First-principles data

## nickel niobate (space group P42/mnm)
G0W0 from HSE06 results
least direct gap within one spin by G0W0 from HSE06: 3.84 eV
splitting of the conduction edge between the spins by G0W0 from HSE06: 0.00 eV
band gap by G0W0 from HSE06: 3.81 eV
splitting of the valence edge between the spins by G0W0 from HSE06: 0.00 eV
lab value: NiNb2O6 (columbite-type orthorhombic, Pbcn): band gap 2.2 eV

## Cu2Cd3O5 (space group C2/c)
G0W0 from HSE06 results
least direct gap within one spin by G0W0 from HSE06: 1.64 eV
splitting of the conduction edge between the spins by G0W0 from HSE06: 0.18 eV
band gap by G0W0 from HSE06: 1.46 eV
splitting of the valence edge between the spins by G0W0 from HSE06: 0.64 eV

## ZnFeO2 (space group Pmc21)
G0W0 from HSE06 results
least direct gap within one spin by G0W0 from HSE06: 1.37 eV
splitting of the conduction edge between the spins by G0W0 from HSE06: 0.00 eV
band gap by G0W0 from HSE06: 1.37 eV
splitting of the valence edge between the spins by G0W0 from HSE06: 0.00 eV

## FeV(BO3)2 (space group R32)
G0W0 from HSE06 results
least direct gap within one spin by G0W0 from HSE06: 3.25 eV
splitting of the conduction edge between the spins by G0W0 from HSE06: 0.00 eV
band gap by G0W0 from HSE06: 3.25 eV
splitting of the valence edge between the spins by G0W0 from HSE06: 0.00 eV